First-principles data

Crystal  Space group  System  Functional  Remark  Result
zirconium(IV) oxide  Pca21  Y-for-Zr substitution, site fraction 1/8  DFT-r2SCAN  -  lattice parameter along the a axis 5.263 Å; cell parameter along the b axis 5.156 Å; cell length c 5.169 Å; ⟨d⟩ from the doped site to its 7 NNs 2.307 Å; volume change per atom 2.580 %
Fe3Al2B2  Cmmm  -  SevenNet-0 (machine-learned potential)  -  Voigt–Reuss–Hill shear modulus 90.25 GPa; modulus of elasticity (Hill average) 240.4 GPa; Poisson's ratio νH in the Hill approximation 0.332; polycrystalline longitudinal sound velocity 7.792 km/s; transverse elastic wave velocity in the polycrystal 3.906 km/s; Debye temperature (elastic) 610.6 K
ordered In0.5Al0.5S  I4/mcm  (100) face, 11.7 Å thin film  DFT (LDA)  -  density of states within about 0.2 eV of the Fermi energy 0.110 states/eV per atom
BaFeRhAs2  I-4m2  neutral Fe vacancy, 25 atoms per supercell, pure elements as reference  DFT-PBEsol  -  E_f 0.83 eV
Co3ZnGa2  P4/mmm  -  SevenNet-0 (machine-learned potential)  -  V/N 11.9 Å³ per atom
MnPt2Cu6  C2/m  (100) surface, 10.5 Å film  DFT-HSE06  not the ground state  computed band gap 0.00 eV
C3A  I4/mmm  (101) face, 3.6 Å thin film  WC  -  ionization energy 5.45 eV
PuGa6  P4/nbm  Cd-for-Ga substitution (5-fold site), site fraction 1/24  DFT-PBEsol  not the ground state  substitutional energy 0.81 eV